L21 ScCu$_2$Ga, tungsten substitutional on scandium (W$_{\mathrm{Sc}}$), on 1 of 8 sublattice sites by rev-vdW-DF2 (remark: doubtful: it includes the strain energy of another functional's geometry) -> substitution energy E$_{sub}$ 2.97 eV
CrB-type NbB, magnesium substitutional on niobium (Mg$_{\mathrm{Nb}}$), on 1 of 14 sublattice sites by r2SCAN+D3(BJ)+SOC -> density of states within about 0.4 eV of the Fermi energy 0.248 states/eV per atom